Simulation summary

## CuO (P42/mmc), N substituting for O, 25% N
r2SCAN results
N(E) within ~0.4 eV of E_F: 0.441 states/eV per atom

## trigonal Ga₄In₂N₃As₃ (P3m1, #156)
PBE+D3(BJ) results
N(E) within ~0.4 eV of E_F: 0.136 states/eV per atom

## tetragonal ZnGeSb₂ (P4̄m2, #115), In_Zn, 1 in 8
PBE results
N(E) within ~0.4 eV of E_F: 0.418 states/eV per atom

## tetragonal WGeSi (I4mm, #107)
revPBE results
N(E) within ~0.4 eV of E_F: 0.191 states/eV per atom

## hexagonal Ga₃Hf₅ (P6₃/mcm, #193), Ge_Ga, 16.7% Ge
PBEsol results
N(E) within ~0.4 eV of E_F: 0.634 states/eV per atom

## trigonal TiHf₂C₃ (P3̄m1, #164), Nᵢ[0], 24-atom cell
WC results
N(E) within ~0.4 eV of E_F: 0.210 states/eV per atom

## orthorhombic LaB₂ (Fmmm, #69)
PBEsol results
N(E) within ~0.4 eV of E_F: 0.564 states/eV per atom

## tetragonal RuTiSr₂O₆ (P4/mmm, #123), N_O (next to 2 Ru), 16.7% N
PBE results
N(E) within ~0.4 eV of E_F: 0.271 states/eV per atom
spin polarization near the Fermi level: -4.18 %
net μ_spin per cell: 0.182 Bohr magnetons
largest local spin magnetic moment μ_spin: 0.091 Bohr magnetons